Computed values

AlNbO4 (aluminum orthoniobate) [Pnc2], +0.8% axial strain in the [100] direction; DFT-LDA; V/N 9.9 A^3/atom
chalcopyrite silver thioaluminate [I-42d], +1% axial strain in the [001] direction; r2SCAN meta-GGA; average transverse strain -0.401 %
In3Ga2P2As3 [R3m]; HSE06 hybrid DFT; electron band mass 0.06 m₀
ordered Ga0.5Al0.5N [R3m], -0.5% axial strain in the [11-20] direction; DFT-LDA; theoretical electronic band gap 2.84 eV
HfZr2Se3Te3 [Cm]; DFT-LDA; theoretical electronic band gap 0.00 eV
ordered Cs0.5Rb0.5CaAs [P4mm]; r2SCAN meta-GGA; theoretical smallest valence-to-conduction band gap at the same k-point 2.043 eV
WZrGeS6 [P3m1]; r2SCAN+rVV10; density of electronic states g(E) within roughly 0.2 eV on either side of the Fermi level 0.203 states/eV per atom
WHf2C3 [P-3m1]; PET-OMat-S (machine-learned potential); V/N 11.7 A^3/atom
rutile-type iridium(IV) oxide; r2SCAN+SOC; density of electronic states g(E) within roughly 0.2 eV on either side of the Fermi level 0.453 states/eV per atom
CuRh [P4/nmm]; r2SCAN meta-GGA; Debye temperature derived from elastic moduli 405.5 K
Zn2RhCu [P4mm]; TPSS; V/N 13.1 A^3/atom
LaCl2I [R-3m]; r2SCAN+D3(BJ) (remark: without LO-TO splitting); highest phonon wavenumber at q = 0 (without LO–TO splitting) 261 1/cm